We ran DFT-PBEsol on rhombohedral Cu2Ni2Ru in #166 and found that its computed band gap Eg is 0.0 eV.
When a (100)-oriented surface of tetragonal PdCs2H4 in #136 (15.3 Å thick layer) is calculated with DFT (LDA), the electron affinity χ is 1.7 eV.